Computed values

## Ag at the Σ11 (113)[11̄0] STGB in fcc Rh, substituting for Rh, 8.35 solute atoms per nm²
LAK + Landauer transport results
remark: the same calculation in r2SCAN missed its lab check on pure metals' clean boundaries; may not be converged
ΔRA relative to the clean boundary: 0.346 fΩ m²
RA product: 0.532 fΩ m²
electron reflection coefficient R (mean): 55.9 %
areal Landauer conductance: 1.051 ×10¹⁵ S/m²

## F at the Σ5 (210)[001] symmetric tilt grain boundary in bcc W, substituting for W, 1.11 solute atoms per nm²
LAK + Landauer transport results
remark: the same calculation in r2SCAN missed its lab check on pure metals' clean boundaries; the functionals differ widely on the added resistance; may not be converged
ΔRA relative to the clean boundary: -0.020 fΩ m²
RA product: 1.57 fΩ m²
electron reflection coefficient R (mean): 54.0 %
areal Landauer conductance: 0.3437 ×10¹⁵ S/m²

## F at the Σ3 (112)[1-10] symmetric tilt grain boundary in fcc Cu, substituting for Cu, 3.19 solute atoms per nm²
PBEsol + Landauer transport results
remark: the same calculation in r2SCAN missed its lab check on pure metals' clean boundaries; the solute changed the boundary's structure; may not be converged
ΔRA relative to the clean boundary: 0.388 fΩ m²
RA product: 0.492 fΩ m²
electron reflection coefficient R (mean): 35.7 %
areal Landauer conductance: 0.7257 ×10¹⁵ S/m²

## interstitial S at the asymmetric 52.2° grain boundary (3 -4 0)/(2 -11 10) (Σ75) in bcc Mo, site ranked 85 of 93 from the most stable by a learned potential, 0.67 solute atoms per nm²
PBEsol + Landauer transport results
remark: the same calculation in r2SCAN missed its lab check on pure metals' clean boundaries; the solute changed the boundary's structure
ΔRA relative to the clean boundary: 0.099 fΩ m²
RA product: 1.01 fΩ m²
mean electron reflection probability for incidence from the (3 4̄ 0) grain: 55.3 %
mean electron reflection probability for incidence from the (2 1̄1 10) grain: 54.7 %
areal Landauer conductance: 0.5471 ×10¹⁵ S/m²